1. monoclinic In₄MgMnSSe₇ (Cm): HSE06 maximum local spin moment 4.453 Bohr magnetons